DFT results

DFT (r2SCAN) run on tetragonal ReSTe [I-4m2, #119], substitutional cobalt on the rhenium site (CoRe), 1 out of 8 finished: substitution energy = 1.32 eV
DFT (LDA) run on monoclinic Au2Ge2MgSr [C2/m, #12], substitutional lithium on the gold site (LiAu), 1 out of 8 (remark: doubtful: it includes the strain energy of another functional's geometry) finished: substitution energy = 0.39 eV
DFT (r2SCAN) run on tetragonal Ga6MgSc [P4/mmm, #123], substitutional lead on the gallium site (PbGa) (site 1 of 2), 1 out of 24 finished: substitution energy = 0.77 eV
DFT (r2SCAN) run on scheelite-type CaMoO4 [I41/a], Si substituting for O, 1 in 16 finished: substitution energy = 7.18 eV
PET-OMat-S (machine-learned potential) run on Cr3Si-type AlNb3, substitutional silver on the aluminum site (AgAl), 1 out of 8 finished: substitution energy = 1.44 eV
DFT (r2SCAN) run on rhombohedral Ag2F6Pt [R-3, #148], substitutional zinc on the silver site (ZnAg), 1 out of 8 finished: substitution energy = -1.06 eV
DFT-PBEsol run on orthorhombic AuGa5Ti6 [Immm, #71], substitutional scandium on the titanium site (ScTi) (next to 2 Au, 6 Ga and 4 Ti), 1 out of 18 finished: substitution energy = 0.03 eV
DFT (r2SCAN) run on rhombohedral Ca2PtSi [R3m, #160], substitutional iridium on the platinum site (IrPt), 1 out of 7 finished: substitution energy = 0.68 eV
DFT (r2SCAN) run on FeNiGa2 [P4/mmm], Zn substituting for Ga, 1 in 16 finished: substitution energy = 0.15 eV
DFT (r2SCAN) run on K2NbCl6 [P4/mnc], Br substituting for Cl (1-fold site), 1 in 24 finished: substitution energy = 0.42 eV
DFT (r2SCAN) run on orthorhombic AlCuSTe [I212121, #24], substitutional nitrogen on the sulfur site (NS), 1 out of 8 (remark: doubtful) finished: substitution energy = 1.51 eV
DFT-PBEsol run on orthorhombic IrTa [Pmma, #51], substitutional cadmium on the iridium site (CdIr) (site 2 of 2), 1 out of 12 finished: substitution energy = 2.20 eV
DFT-PBEsol run on filled skutterudite CaFe4Sb12, substitutional germanium on the antimony site (GeSb), 1 out of 24 finished: substitution energy = 0.57 eV
DFT-PBEsol run on tetragonal Ir2MgNb2 [P4/mbm, #127], substitutional tungsten on the niobium site (WNb), 1 out of 12 finished: substitution energy = 0.84 eV
DFT-PBEsol run on tetragonal C2N2Nb3Zr [P4/mmm, #123], substitutional hafnium on the zirconium site (HfZr), 1 out of 4 finished: substitution energy = -0.12 eV
DFT-PBEsol run on SnGe5Se5Te [P3m1], Bi substituting for Sn, 1 in 4 (remark: doubtful) finished: substitution energy = 0.80 eV
DFT-PBEsol run on monoclinic Ba2O13Ti6 [C2/m, #12], substitutional yttrium on the titanium site (YTi) (site 3 of 3), 1 out of 12 finished: substitution energy = -0.58 eV
DFT (LDA) run on tetragonal Ge3N4 [I41/amd, #141], substitutional molybdenum on the germanium site (MoGe) (6-fold site), 1 out of 12 (remark: doubtful: it includes the strain energy of another functional's geometry) finished: substitution energy = 1.25 eV
DFT (r2SCAN) run on PtPd4Ni4 [I4/mmm], Co substituting for Ni, 1 in 12 finished: substitution energy = -0.14 eV
DFT-PBEsol run on tetragonal CrPPt5 [P4/mmm, #123], substitutional cobalt on the chromium site (CoCr), 1 out of 4 finished: substitution energy = 0.92 eV
DFT-PBEsol run on cubic ordered Hf0.75Ti0.25O2 [P-43m, #215], substitutional fluorine on the oxygen site (FO) (3-fold site), 1 out of 16 finished: substitution energy = 1.01 eV
hybrid DFT (HSE06) run on orthorhombic In4NP3 [Pmm2, #25], substitutional oxygen on the nitrogen site (ON), 1 out of 4 (remark: doubtful: it includes the strain energy of another functional's geometry) finished: substitution energy = -2.30 eV
PET-MAD-S 1.6 (machine-learned potential) run on SnGeBi2Te5 [R3m], S substituting for Te (next to 6 Bi), 1 in 20 (remark: doubtful: it includes the strain energy of another functional's geometry) finished: substitution energy = -0.15 eV
DFT (r2SCAN) run on rhombohedral N2Ti4Zr [R-3m, #166], substitutional tungsten on the titanium site (WTi) (site 2 of 2), 1 out of 16 finished: substitution energy = 1.79 eV
DFT (LDA) run on SbSnPS6 [R3], Cd substituting for Sb, 1 in 4 finished: substitution energy = -0.54 eV
PET-MAD-S 1.6 (machine-learned potential) run on 211 MAX phase AlCNb2, substitutional magnesium on the aluminum site (MgAl), 1 out of 8 finished: substitution energy = 1.08 eV
BEEF-vdW run on Mg2Pt3Al [Cmmm], Cd substituting for Mg (site 3 of 3), 1 in 12 finished: substitution energy = 0.97 eV
DFT (LDA) run on trigonal HgSeTe3Zn3 [P3m1, #156], substitutional antimony on the tellurium site (SbTe) (next to 1 Hg and 3 Zn), 1 out of 12 (remark: doubtful: it includes the strain energy of another functional's geometry) finished: substitution energy = 0.96 eV
WC run on A-La2O3, substitutional vanadium on the lanthanum site, 1 out of 18 (remark: doubtful: it includes the strain energy of another functional's geometry) finished: substitution energy = 4.18 eV
hybrid DFT (HSE06) run on Ba2Nb5O9 [P4/mmm], Sb substituting for Nb (5-fold site), 1 in 10 finished: substitution energy = 5.26 eV
vdW-DF3-opt2 run on δ-MoN [P63mc, #186], substitutional scandium on the molybdenum site (ScMo) (site 1 of 2), 1 out of 16 (remark: doubtful: it includes the strain energy of another functional's geometry) finished: substitution energy = -2.23 eV
r²SCAN+D3(BJ) run on orthorhombic ordered Sn0.5Ge0.5O2 [Cmmm, #65], substitutional arsenic on the oxygen site (AsO) (next to 2 Ge and 1 Sn), 1 out of 16 (remark: doubtful: it includes the strain energy of another functional's geometry) finished: substitution energy = 7.02 eV